Simulation summary

Compound & Space group & Case & Theory & Remark & Result \\
\hline
NiTa$_4$P (001) & No. 124 & outermost layer NiP, subsurface 4 Ta and, on the other side, outermost layer 4 Ta, subsurface NiP & DFT-r2SCAN & - & mean surface energy 2.70 J/m²; mean tensile surface stress averaged over directions 2.6 N/m \\
Sr2Bi2O2Se3 & C2/m & F on Se's site, site 4i at 0.37 0 0.29 & r²SCAN with HSE06 band edges & further charges may be stable & zero phonon line (hole capture at charge -1) 0.95 eV; relaxation energy (hole capture at charge -1) 0.60 eV; mean phonon energy (hole capture at charge -1) 19 meV; lower bound on the Huang Rhys factor (hole capture at charge -1) 30.7; classical barrier to nonradiative capture (hole capture at charge -1) 0.05 eV \\
Al$_4$Sb$_3$As & No. 215 & As-site vacancy & r²SCAN+rVV10 with HSE06 band edges & further charges may be stable & emission width at 300 K (hole capture at charge 0) 0.34 eV \\
Ni4Ge3Si & P21/m & dilute B solute on Si's site & DFT-r2SCAN & - & heat of solution at saturation 1.00 eV; change of volume -5.8 Å³ per solute atom \\